1. CuNCO (space group No. 11), ε$_{biax}$ = +1.5% in the (001) plane, all other strains zero: HSE06+D3 theoretical direct gap E$_g$,dir 4.668 eV, harmonic mean of the directional hole effective masses 1.781 m_e, E$_{strained}$ − E$_{unstrained}$ 0.196 meV atom⁻¹, mean in-plane stress (negative in compression) 0.385 GPa
2. Ge3Se4 (space group C2/m): TASK electronic DOS in a window of about ±0.2 eV centered on the Fermi energy 0.324 states/eV per atom